Calculated properties

- YSc2Ga3N6 [C2/m, no. 12]: PET-OMAD-S (machine-learned potential) Voigt–Reuss–Hill shear modulus 113.4 GPa, polycrystalline Young's modulus (Hill) 277.0 GPa, Voigt-Reuss-Hill Poisson ratio ν_VRH 0.221, isotropic aggregate V_P 7.364 km/s, transverse acoustic velocity v_T in polycrystalline form 4.405 km/s, elastic Debye temperature θ_D 649.1 K